DFT results

crystal & space group & method & result \\
\hline
KNOF2 & No. 62 & r²SCAN & electron DOS mass m_de 7.4 m_0; CB effective density of states at 300 K 5e+20 cm⁻³; CB1–CB2 separation 0.00 eV; m_h* 21 m_0; m_h* (DOS) 34 m_0; N_v at 300 K 4.9e+21 cm⁻³ \\
RbIrS2 & No. 166 & r²SCAN & electron DOS mass m_de 1.5 m_0; CB effective density of states at 300 K 4.7e+19 cm⁻³; CB1–CB2 separation 0.93 eV; m_h* 1.0 m_0; m_h* (DOS) 4.3 m_0; N_v at 300 K 2.2e+20 cm⁻³ \\
Sr2BN2Br & No. 166 & r²SCAN & electron DOS mass m_de 0.40 m_0; CB effective density of states at 300 K 6.3e+18 cm⁻³; CB1–CB2 separation 1.54 eV; m_h* 6.2 m_0; m_h* (DOS) 13 m_0; N_v at 300 K 1.1e+21 cm⁻³ \\
LiPuCl6 & No. 162 & r²SCAN+rVV10 & electron DOS mass m_de 9.9 m_0; CB effective density of states at 300 K 7.8e+20 cm⁻³; ΔE to next CB (same spin) 0.16 eV; m_h* 6.0 m_0; m_h* (DOS) 8.2 m_0; N_v at 300 K 5.8e+20 cm⁻³ \\
RbCuMgF6 & No. 74 & r²SCAN & electron DOS mass m_de 11 m_0; CB effective density of states at 300 K 9.3e+20 cm⁻³; ΔE to next CB (same spin) 0.36 eV; m_h* 14 m_0; m_h* (DOS) 19 m_0; N_v at 300 K 2e+21 cm⁻³ \\
Cs2K4Be2O5 & C2/m & r²SCAN & electron DOS mass m_de 0.43 m_0; CB effective density of states at 300 K 7.1e+18 cm⁻³; CB1–CB2 separation 1.34 eV; m_h* 24 m_0; m_h* (DOS) 19 m_0; N_v at 300 K 2e+21 cm⁻³ \\
YbAcON & No. 29 & r²SCAN & electron DOS mass m_de 1.4 m_0; CB effective density of states at 300 K 4.1e+19 cm⁻³; CB1–CB2 separation 0.00 eV; m_h* (DOS) 46 m_0; N_v at 300 K 7.9e+21 cm⁻³; E(VB) − E(VB−1) 0.00 eV \\
Ag3NbBr2Cl6 & No. 12 & r²SCAN+rVV10 & electron DOS mass m_de 5.8 m_0; CB effective density of states at 300 K 3.5e+20 cm⁻³; CB1–CB2 separation 0.00 eV; m_h* 1.0 m_0; m_h* (DOS) 2.6 m_0; N_v at 300 K 1e+20 cm⁻³ \\